HSE03 run on NiB (space group Cmcm, No. 63) finished: average DOS within approximately ±0.2 eV of the Fermi level = 0.206 states/eV per atom, mean Fermi speed = 6.218 10⁵ m/s
HSE06 run on GaAs (space group P63/mmc) (remark: doubtful) finished: mean Fermi speed = 10.16 10⁵ m/s
PBEsol run on TiRhCu (space group I4mm, No. 107) finished: lowest zone-center optical phonon frequency (negative if imaginary) = 178.2 cm^-1
LDA run on Ba2Ir2Zn (space group R-3m, No. 166) finished: average DOS within approximately ±0.2 eV of the Fermi level = 0.749 states/eV per atom
vdW-DF3-opt2 run on InGaPSb (space group P2221) finished: formation energy = -0.1 eV per atom
PBEsol run on IrNi (space group R-3m) finished: ρph(300 K) in the ab plane = 10.56 uOhm cm, phonon-limited electrical resistivity ρc at 300 K = 9.622 uOhm cm, λe-ph = 0.431, average distance an electron travels between collisions at 300 K = 4.704 nm
LDA run on Ba3CaSe4 (space group Cmmm) finished: static εr = 15
r2SCAN run on Mo3C2 (space group C2/m, No. 12) (remark: doubtful) finished: electrical resistivity at 300 K = 102 uOhm cm; vs experiment: Mo3C2 (phase not stated): resistivity 49 μΩ cm (298 K)
HSE06 run on TeSe3O (space group P1, No. 1), +1% biaxial strain in the (010) plane finished: volume = 30 A^3/atom
r²SCAN+rVV10 run on AgTlTe (space group Pnma), +1.6% biaxial strain in the (001) plane finished: calculated band gap Eg = 0.8 eV
r2SCAN run on Y2MnRu3Si4 (space group C222) finished: volume = 16 A^3/atom
optB88-vdW run on La2Ir2GeSi (space group P4mm) finished: formation energy = -0.8 eV per atom
LDA run on antiperovskite La3AlC finished: formation energy = -0.1 eV per atom
PBEsol run on GdNiO3 (space group R-3c, No. 167) finished: volume = 10 A^3/atom
HSE06 run on Li2SrI4 (space group C2/m, No. 12) (remark: doubtful: it includes the strain energy of another functional's geometry) finished: formation energy = -1.6 eV per atom
optB88-vdW run on K2AuBr2Cl2 (space group Cmmm, No. 65) (remark: doubtful: it includes the strain energy of another functional's geometry) finished: formation energy = -1.4 eV per atom